[r2SCAN+D3(BJ)-ATM] Cs2Al2As2O9 (P-1, triclinic), As-site Sn (SnAs), 1/8 substitution: substitution energy = 2.52 eV
[r2SCAN+SOC] NbPt9Ga2 (P4/mmm), Cd substituting for Ga, 1 in 4 (remark: doubtful: it includes the strain energy of another functional's geometry): substitution energy = 0.69 eV
[optB86b-vdW] Ti4CuGaN2 (P-6m2), Co substituting for Cu, 1 in 4 (remark: doubtful: it includes the strain energy of another functional's geometry): substitution energy = 0.01 eV
[PET-MAD-S 1.6 (machine-learned potential)] Y4SnPTe2 (P2/m, monoclinic), Te-site Se (SeTe) (site 1 of 2), 1/8 substitution: substitution energy = -0.49 eV
[SevenNet-0 (machine-learned potential)] Hf4CuP (P4/mcc), Pd substituting for Cu, 1 in 4: substitution energy = -1.18 eV
[PET-OMAD-S (machine-learned potential)] TiS (P-6m2), P substituting for S, 1 in 27: substitution energy = 0.77 eV
[r2SCAN+D3(BJ)] Hf2TaS4Se2 (P-3m1, trigonal), S-site Sb (SbS) (site 2 of 2), 1/16 substitution: substitution energy = 3.39 eV
[BEEF-vdW] HfMoN (P4/nmm), Se substituting for N, 1 in 8 (remark: doubtful: it includes the strain energy of another functional's geometry): substitution energy = 4.59 eV